DFT results

compound & space group & case & method & highest power factor over relaxation time (300 K) [×10¹⁰ W/(m K² s)] & highest power factor over relaxation time (600 K) [×10¹⁰ W/(m K² s)] & highest power factor over relaxation time (900 K) [×10¹⁰ W/(m K² s)] \\
\hline
Cs2HgSe2 & Pbam & electrons & HSE06 + SOC & 6.6 & 15 & 24 \\
ordered Mg$_{0.5}$Zn$_{0.5}$Se$_{0.5}$S$_{0.5}$ & R3m, rhombohedral & mobile holes (h⁺) & r2SCAN + SOC & 5.7 & 19 & 36 \\
ZnInGaTeSe$_{3}$ & P1, triclinic & CB electrons & HSE06 + SOC & 2.1 & 8.2 & 18 \\
SrBr$_{2}$·H$_{2}$O & Pnma, orthorhombic & mobile holes (h⁺) & r2SCAN + SOC & 4.7 & 10 & 15 \\